Simulation summary

| compound | symmetry | theory | absorption of a small sphere in water (400 to 700 nm) [μm²/μm³] | absorption of a small sphere in water (700 to 1350 nm) [μm²/μm³] |
|---|---|---|---|---|
| Ti2MoC2 | C2/m, No. 12 | r2SCAN | 14 | 5.8 |